DFT results

According to HSE06, SnHgLa4AgMg in Pmmm (remark: doubtful: the cell and its end members may not have kept one structure) has an E_mix (ref. Mg2La4HgSn and Ag2La4HgSn, both Pmmm) of 15.72 meV atom⁻¹.